Calculated properties

triclinic K₂U₃O₂₀I₄(011) slab (space group P1̄), terminated by K over O, from the bulk band edges
functional: HSE06
E_vac − E_VBM: 6.36 eV

orthorhombic Al₄GaP₅(010) slab (space group Imm2), terminated by GaP over AlP, from the bulk band edges
functional: r2SCAN
E_vac − E_VBM: 5.93 eV

BaSr3S4 (space group P4/mmm), (111) surface, ending in SrS over SrS and SrS, from the bulk band edges
functional: HSE06
E_vac − E_VBM: 5.16 eV

rhombohedral perovskite lanthanum aluminum oxide(112̄0) slab, terminated by 2 O over O, from the bulk band edges
functional: HSE06
E_vac − E_VBM: 7.48 eV

2H-CuFeO2 (space group P63/mmc), (10-10) surface, ending in CuO2 over 2 Fe, from the bulk band edges
functional: r2SCAN+U
E_vac − E_VBM: 5.32 eV

monoclinic USb₂O₆(101) slab (space group C2/m), terminated by O (out of SbO₂) over O, SbO (out of SbO₂) and U, from the bulk band edges
functional: HSE06
E_vac − E_VBM: 6.50 eV

macedonite (lead titanium oxide), (100) surface plane, terminated by TiO₂ over PbO, from the bulk band edges
functional: r2SCAN
E_vac − E_VBM: 5.47 eV
expt.: PbTiO3 (P4mm): ionisation energy 6.9 eV (valence band maximum relative to vacuum)

monoclinic BaNpO₂(PO₄)·H₂O(011) slab (space group P2₁/c), terminated by H (out of OH) over O (out of OH), NpO₂ (out of NpO₂H), O, H (out of NpO₂H), H, H (out of OH), O (out of OH) and P, from the bulk band edges
functional: HSE06
E_vac − E_VBM: 6.23 eV

hexagonal AgBaSb(101̄1) slab (space group P6₃/mmc), terminated by a half-occupied layer of Ba over Ag, from the bulk band edges
functional: r2SCAN+rVV10
E_vac − E_VBM: 2.44 eV

rhombohedral BaMg₂P₂O₈(0001) slab (space group R3̄), terminated by a half-occupied layer of Ba over O, from the bulk band edges
functional: HSE06
E_vac − E_VBM: 6.17 eV

tetragonal Sr₂GaTaO₆ (strontium gallium tantalate) (space group I4/m), (001) surface plane, terminated by GaTaO₄ over Sr₂O₂, from the bulk band edges
functional: r2SCAN
E_vac − E_VBM: 6.48 eV

tetragonal ZnCe₂BaS₅(101) slab (space group I4/mcm), terminated by a half-occupied layer of S over S and Ce, from the bulk band edges
functional: r2SCAN
E_vac − E_VBM: 4.79 eV

orthorhombic RhYO₃(010) slab (space group Pnma), terminated by a half-occupied layer of Rh over O, from the bulk band edges
functional: HSE06
E_vac − E_VBM: 6.94 eV

cubic rubidium hexafluorotitanate(IV), (110) surface plane, terminated by 2 F over Rb₂TiF₂, from the bulk band edges
functional: r2SCAN
E_vac − E_VBM: 9.21 eV

monoclinic Ta₃GdO₉(100) slab (space group C2/m), terminated by 2 Ta over O, from the bulk band edges
functional: r2SCAN
E_vac − E_VBM: 6.54 eV

stannite GaZn₂CuS₄(110) slab, terminated by CuGaS₂ over Zn₂S₂, from the bulk band edges
functional: HSE06
E_vac − E_VBM: 6.19 eV

rhombohedral LiZr₂As₃O₁₂(101̄4) slab (space group R3̄c), terminated by O over ZrO, from the bulk band edges
functional: r2SCAN
E_vac − E_VBM: 7.20 eV

rhombohedral HgMgSe₂(112̄0) slab (space group R3m), terminated by HgMgSe2 over HgMgSe2, from the bulk band edges
functional: HSE06
E_vac − E_VBM: 5.99 eV

LaGaOSe2 (space group Pca21), (010) surface, ending in Se over Ga, from the bulk band edges
functional: r2SCAN
E_vac − E_VBM: 6.95 eV

tetragonal SnTiO₄(100) slab (space group I4₁md), terminated by O over TiSnO₂, from the bulk band edges
functional: r2SCAN
E_vac − E_VBM: 7.68 eV

SnP2N4 (space group Cmm2), (010) surface, ending in half a plane of SnN2 over 2 P, from the bulk band edges
functional: HSE06
E_vac − E_VBM: 6.22 eV

Eu3As2S8 (space group R-3c), (01-12) surface, ending in 2 S over Eu, from the bulk band edges
functional: r2SCAN+rVV10
E_vac − E_VBM: 3.93 eV

PbBiVO5 (space group C2/m), (11-1) surface, ending in Pb over O, from the bulk band edges
functional: r2SCAN
E_vac − E_VBM: 5.16 eV

tetragonal Si₂BAs(001) slab (space group I4̄2d), terminated by BAs over 2 Si, from the bulk band edges
functional: r2SCAN
E_vac − E_VBM: 5.12 eV